Computed values

formula  system  method  remark  solute segregation energy, referenced to a substitutional site in bulk Mo (negative values favour segregation) [eV]
Ta at the Σ11 (332)[1-10] symmetric tilt grain boundary in bcc Mo  Mo substitutional site, 3.8 Å off the boundary plane, 1 solute/0.93 nm²  r2SCAN  this method missed its lab check  0.05